With rev-vdW-DF2, we obtain for the splitting of surface-bound OH into adsorbed hydrogen and oxygen atoms on Mo(111) a stretched O-H bond length in the TS geometry (bond breaking) of 1.35 Å, a rigid-slab imaginary frequency at the first-order saddle point, given as a positive number of 1430 cm⁻¹, a net charge on the adsorbate at the saddle point (Bader partitioning) of -1.02 e and a ZPE difference between transition state and initial state of -0.19 eV.